{"compound": "tausonite (strontium titanate)", "system": "substitutional Re on the Sr site", "method": "DFT (r2SCAN)", "shortest Re–O separation, defect charge +1 [Å]": 1.95, "Re off-site displacement, q = +1 [Å]": 1.09}
{"compound": "adjacent Re_Mo–O_Te complex in free-standing monolayer 2H-MoTe2", "method": "hybrid DFT (HSE06)", "remark": "such sites, shapes and spins missed their lab check", "distance from Re to the nearest O atom, charge state q = 0 [Å]": 2.03, "atomic charge of Re by Bader partitioning, total charge 0 [e]": 0.50, "distance from O to the nearest Re atom, charge state q = 0 [Å]": 2.03, "atomic charge of O by Bader partitioning, total charge 0 [e]": -1.10, "distance from Re to the nearest O atom, charge state q = -1 [Å]": 2.05, "atomic charge of Re by Bader partitioning, total charge -1 [e]": 0.44}
{"compound": "B-niobium pentoxide", "space_group": "C2/c, #15", "system": "substitutional Re on the Nb site", "method": "DFT (r2SCAN)", "remark": "this charge state isn't settled", "shortest Re–O separation, defect charge +2 [Å]": 1.73, "Re off-site displacement, q = +2 [Å]": 0.10, "shortest Re–O separation, defect charge 0 [Å]": 1.80, "Re off-site displacement, q = 0 [Å]": 0.13, "shortest Re–O separation, defect charge -1 [Å]": 1.90, "Re off-site displacement, q = -1 [Å]": 0.16}
{"compound": "α-tellurium dioxide", "system": "substitutional Re on the Te site", "method": "hybrid DFT (HSE06)", "remark": "this charge state isn't settled", "shortest Re–O separation, defect charge +3 [Å]": 1.68, "Re off-site displacement, q = +3 [Å]": 0.12, "shortest Re–O separation, defect charge +2 [Å]": 1.68, "Re off-site displacement, q = +2 [Å]": 0.41, "shortest Re–O separation, defect charge +1 [Å]": 1.74, "Re off-site displacement, q = +1 [Å]": 0.36}
{"compound": "α-Ga2O3", "space_group": "R-3c", "system": "Re on Ga's site", "method": "DFT (r2SCAN)", "shortest Re–O separation, defect charge +4 [Å]": 1.81, "Re off-site displacement, q = +4 [Å]": 0.12, "shortest Re–O separation, defect charge +3 [Å]": 1.80, "Re off-site displacement, q = +3 [Å]": 0.10, "shortest Re–O separation, defect charge +2 [Å]": 1.92, "Re off-site displacement, q = +2 [Å]": 0.10}